Relaxed structures from a DFT study of the aqueous cleavage of the Si-N bond of Si(NH2)2(OH)-NH2 (a cluster model of silicon nitride) by H3PO4 with H3O⁺; 3 further explicit waters, its parts already together

They can include metastable forms and fragments. Learned potentials proposed many of the starting structures.

The reactants' complex (19 H, 3 N, 9 O, 1 P and 1 Si atoms, charge +1, singlet), relaxed in B3LYP-D4 in a continuum of water:
33
pbc="F F F"
N 2.874 1.819 1.12
Si 2.096 0.764 0.094
N 0.499 1.479 -0.333
O 2.945 0.383 -1.203
N 1.568 -0.793 0.87
O -2.078 -2.625 -2.097
P -1.24 -1.725 -1.078
O -1.312 -0.264 -1.457
O -2.005 -1.97 0.297
O 0.147 -2.311 -1.022
O -0.86 -0.596 2.283
O 2.153 -1.595 -2.67
O -3.151 1.418 -0.345
O -1.426 1.957 1.65
H 3.881 1.795 1.267
H 2.387 2.359 1.834
H -0.07 1.792 0.495
H 0.611 2.304 -0.937
H 2.668 -0.381 -1.819
H 2.349 -1.263 1.346
H 1.173 -1.473 0.169
H -2.965 -2.283 -2.304
H -0.144 0.808 -0.846
H -1.62 -1.459 1.07
H 0.799 -0.679 1.575
H -1.121 0.359 2.221
H -1.037 -0.877 3.193
H 1.817 -1.304 -3.532
H 1.356 -1.908 -2.165
H -2.556 0.758 -0.783
H -3.943 0.918 -0.095
H -2.175 1.86 1.002
H -1.621 2.731 2.199

The products' complex (19 H, 3 N, 9 O, 1 P and 1 Si atoms, charge +1, singlet), relaxed in B3LYP-D4 in a continuum of water:
33
pbc="F F F"
N 0.894 1.793 0.363
Si -0.351 0.613 1.291
N -1.545 -0.591 2.217
O -1.488 0.745 0.1
N -0.137 -0.098 -3.077
O 0.471 -2.602 -0.361
P 1.506 -1.453 0.036
O 0.758 -0.63 1.187
O 1.734 -0.523 -1.131
O 2.698 -2.118 0.648
O -1.851 -1.627 -1.302
O -0.354 1.543 2.655
O 3.257 -1.386 3.227
O -1.27 2.367 -2.078
H 0.496 2.682 0.044
H -1.796 -1.4 1.639
H -1.123 -0.963 3.074
H -2.423 -0.14 2.492
H -1.38 1.384 -0.646
H 0.636 -0.278 -2.383
H -0.517 0.853 -2.912
H -0.398 -2.283 -0.74
H 3.075 -1.668 2.297
H -0.716 3.162 -2.021
H -0.885 -0.782 -2.895
H -1.926 -0.796 -0.779
H -2.653 -2.139 -1.115
H 0.202 -0.186 -4.039
H 0.158 2.364 2.681
H 4.081 -1.835 3.465
H 1.261 1.288 -0.461
H 1.712 2.026 0.937
H -2.126 2.676 -2.413

An intermediate (19 H, 3 N, 9 O, 1 P and 1 Si atoms, charge +1, singlet), relaxed in B3LYP-D4 in a continuum of water:
33
pbc="F F F"
N 0.373 -2.292 1.567
Si -0.015 -0.552 1.059
N 1.652 -0.59 0.056
O 0.441 0.713 1.964
N -1.649 -0.651 2.078
O -0.998 -1.708 -2.506
P -0.875 -0.339 -1.912
O -2.212 0.461 -2.205
O 0.34 0.477 -2.267
O -0.921 -0.492 -0.306
O -2.126 2.875 -1.144
O 2.137 2.507 1.044
O 0.635 2.903 -1.2
O -0.072 -3.64 -0.81
H 0.244 -2.908 0.711
H 1.345 -2.422 1.876
H 2.483 -0.44 0.639
H 1.64 0.142 -0.669
H 1.167 1.336 1.665
H -2.188 0.213 1.95
H -1.496 -0.743 3.09
H 1.81 -1.464 -0.459
H -2.221 1.389 -1.807
H -2.27 -1.418 1.795
H -2.446 2.88 -0.228
H -0.215 -2.687 2.31
H -1.149 3.014 -1.08
H 3.021 2.198 0.794
H 1.674 2.701 0.189
H 0.579 2.017 -1.656
H 0.984 3.521 -1.86
H 0.725 -4.024 -1.205
H -0.4 -2.978 -1.474

An intermediate (19 H, 3 N, 9 O, 1 P and 1 Si atoms, charge +1, singlet), relaxed in B3LYP-D4 in a continuum of water:
33
pbc="F F F"
N 1.508 1.827 -0.66
Si 0.053 0.557 -0.971
N -1.18 1.955 -0.395
O -1.229 -0.601 -1.193
N 1.441 -0.757 -1.37
O 0.664 -2.259 1.435
P 0.265 -0.819 1.939
O 1.25 -0.37 2.961
O 0.172 0.123 0.728
O -1.177 -0.903 2.57
O -0.901 -3.192 -0.42
O -0.071 1.03 -2.615
O -3.073 -0.747 0.803
O 2.876 1.556 1.897
H 2.265 1.731 -1.345
H -1.202 2.757 -1.032
H -2.138 1.593 -0.357
H -0.975 2.315 0.543
H -1.601 -0.567 -2.086
H 1.887 -0.572 -2.274
H 1.05 -1.701 -1.434
H 0.046 -2.68 0.749
H -3.599 -1.557 0.724
H 2.827 2.353 2.447
H 2.19 -0.807 -0.671
H -1.949 -0.878 1.907
H -1.732 -3.545 -0.065
H 2.314 0.888 2.361
H 0.483 1.754 -2.935
H -2.503 -0.718 -0.007
H 1.213 2.807 -0.73
H 1.95 1.726 0.277
H -1.125 -2.297 -0.78

An intermediate (19 H, 3 N, 9 O, 1 P and 1 Si atoms, charge +1, singlet), relaxed in B3LYP-D4 in a continuum of water:
33
pbc="F F F"
N -1.021 -0.461 -1.798
Si -1.4 0.078 -0.177
N -0.815 1.882 -0.589
O -2.912 0.566 0.289
N -1.914 -1.735 0.302
O 1.961 -0.923 1.818
P 1.265 0.333 1.384
O -0.242 -0.033 1.013
O 1.102 1.264 2.669
O 1.871 1.111 0.244
O 0.931 -3.004 0.485
O 1.192 -1.945 -1.839
O 3.117 -0.3 -1.612
O -0.574 3.277 2.031
H -0.884 0.255 -2.512
H -1.644 -1.17 -2.19
H 0.187 1.881 -0.822
H -1.321 2.329 -1.36
H -3.155 1.5 0.209
H -2.27 -1.766 1.262
H -2.647 -2.141 -0.29
H 1.354 -2.307 1.063
H -0.893 2.5 0.236
H 0.527 2.06 2.5
H -1.102 -2.369 0.277
H 1.145 -2.443 -0.942
H 1.392 -3.836 0.673
H 2.005 -1.305 -1.794
H 0.347 -1.343 -1.85
H 2.699 0.299 -0.926
H 3.243 0.246 -2.403
H -0.199 4.172 2.032
H -1.347 3.327 2.617

An intermediate (19 H, 3 N, 9 O, 1 P and 1 Si atoms, charge +1, singlet), relaxed in B3LYP-D4 in a continuum of water:
33
pbc="F F F"
N -0.061 -1.47 2.782
Si -0.149 -0.231 1.628
N 1.507 -0.876 0.8
O 0.439 1.302 1.801
N -1.84 0.379 2.384
O -1.822 -0.873 -2.142
P -1.007 0.125 -1.268
O -1.94 1.374 -1.214
O 0.375 0.421 -1.765
O -0.963 -0.512 0.165
O -0.841 3.585 -0.523
O 1.638 2.424 -0.401
O 1.798 -1.775 -2.657
O -0.593 -3.056 -2.655
H -0.656 -3.693 -1.926
H 0.696 -2.146 2.837
H 2.318 -0.785 1.42
H 1.726 -0.361 -0.059
H 1.054 1.676 1.131
H -2.218 1.159 1.838
H -1.745 0.719 3.347
H 1.447 -1.863 0.53
H -1.507 2.261 -0.921
H -2.563 -0.348 2.395
H -1.124 3.862 0.362
H -0.745 -1.611 3.52
H 0.113 3.346 -0.431
H 2.521 2.72 -0.668
H 1.379 -0.946 -2.326
H 1.356 1.731 -1.044
H 2.424 -2.035 -1.964
H 0.346 -2.728 -2.644
H -1.361 -1.775 -2.333

An intermediate (19 H, 3 N, 9 O, 1 P and 1 Si atoms, charge +1, singlet), relaxed in B3LYP-D4 in a continuum of water:
33
pbc="F F F"
N 1.587 1.279 -0.562
Si 0.056 0.266 -1.145
N -1.362 -0.956 -1.608
O -0.356 1.382 -2.369
N 1.176 -0.581 -2.495
O -2.964 1.969 1.147
P -1.908 0.754 1.235
O -0.914 1.048 0.052
O -1.217 0.92 2.557
O -2.624 -0.552 0.977
O -0.984 -2.651 1.218
O 0.638 -1.061 0.004
O 1.333 1.661 2.365
O 2.445 -0.712 1.802
H 1.661 2.137 -1.117
H -2.055 -0.986 -0.838
H -1.853 -0.631 -2.446
H -1.079 -1.926 -1.786
H -0.977 2.064 -2.078
H 0.632 -0.887 -3.31
H 1.881 0.061 -2.873
H -3.534 1.938 0.36
H 0.368 1.444 2.504
H 2.14 0.144 2.201
H 1.678 -1.404 -2.149
H -1.304 -3.405 0.699
H -1.729 -1.992 1.228
H 0.002 -1.74 0.428
H 1.376 -0.913 0.698
H 1.564 2.336 3.018
H 1.497 1.57 0.428
H 2.494 0.806 -0.639
H 2.331 -1.382 2.494

An intermediate (19 H, 3 N, 9 O, 1 P and 1 Si atoms, charge +1, singlet), relaxed in B3LYP-D4 in a continuum of water:
33
pbc="F F F"
N -0.965 -0.981 2.073
Si -1.568 -0.522 0.281
N -2.104 -0.105 -1.561
O -0.804 0.938 0.446
N -3.183 -0.845 0.693
O 1.679 -1.616 0.67
P 0.931 -1.96 -0.602
O -0.62 -1.775 -0.338
O 1.057 -3.529 -0.896
O 1.343 -1.256 -1.857
O 1.022 1.865 2.201
O 2.809 0.618 0.856
O 2.347 1.185 -1.637
O -0.106 2.433 -1.65
H -1.23 -0.292 2.784
H -1.318 -1.89 2.389
H -1.296 0.106 -2.156
H -2.581 -0.898 -2.002
H -0.629 1.52 -0.343
H -3.966 -0.742 0.055
H -3.484 -1.14 1.617
H 0.06 -1.051 2.079
H -2.736 0.699 -1.635
H 0.886 -4.096 -0.125
H 0.264 1.59 1.623
H 1.052 2.833 2.156
H 2.163 1.186 1.42
H 2.737 0.955 -0.099
H 2.372 -0.333 0.811
H 3.073 1.349 -2.259
H 2.012 0.259 -1.821
H -0.044 3.379 -1.448
H 0.826 2.118 -1.725

An intermediate (19 H, 3 N, 9 O, 1 P and 1 Si atoms, charge +1, singlet), relaxed in B3LYP-D4 in a continuum of water:
33
pbc="F F F"
N 2.661 1.729 -0.113
Si 1.423 1.513 1.361
N 0.194 1.211 2.836
O 2.632 1.551 2.497
N 0.479 2.808 0.802
O -0.1 -0.669 -1.359
P -0.007 -0.878 0.118
O 0.346 -2.354 0.505
O -1.319 -0.451 0.867
O 1.12 -0.071 0.815
O -1.073 -4.121 -0.729
O -3.519 -1.016 -0.339
O -2.129 -2.199 -2.373
O 1.114 1.468 -2.545
H 3.377 0.996 -0.125
H 3.161 2.624 -0.093
H 0.511 0.437 3.428
H 0.102 2.027 3.45
H 3.544 1.704 2.215
H 0.703 3.361 -0.02
H -0.354 3.151 1.273
H 0.648 0.674 -2.189
H -2.205 -0.648 0.388
H -0.747 0.96 2.51
H -1.552 -3.567 -1.392
H -1.762 -4.495 -0.157
H -0.213 -3.073 0.037
H -4.009 -0.227 -0.618
H -3.196 -1.436 -1.173
H -1.357 -1.602 -2.215
H -2.276 -2.223 -3.33
H 1.625 1.142 -3.301
H 2.176 1.676 -1.033
